| Compound | Case | Functional | Remark | d_min(Y-N) at the Y solute [angstrom] | d_min(Y-Mo) at the Y solute [angstrom] | d_min(Y-Ti) at the Y solute [angstrom] | q_Bader of the Y solute [e] | Hirshfeld-partitioned magnetic moment of solute Y [Bohr magnetons] | Voronoi volume VV of solute Y [Å³] |
|---|---|---|---|---|---|---|---|---|---|
| Y at the coincidence interface of Mo(110) with TiN(001) | most stable site, one solute atom per 0.84 nm², matched at 12:10 surface cells, rotated by 26.2°, TiN strained by -1.9% and -4.1% | r2SCAN | an idealized interface, with no sites tried inside the TiN | 2.32 | 2.67 | 2.96 | 1.40 | 0.00 | 19.0 |